Task: estimate the PET-OMat-S (machine-learned potential) result for TiO2 (space group Pnma) (+1.5% shear strain between [100] and [001]).
Answer: lowest Γ-point phonon frequency excluding acoustic modes (imaginary reported as negative) 24.30 cm-1

Task: estimate the DFT (PBE) result for Li2BiAsF12 (space group P-1) (under biaxial strain of +1.6% in the (001) plane).
Answer: ΔE vs. the undeformed cell 0.720 meV per atom and direction-averaged in-plane stress σip (positive for tension) 0.491 GPa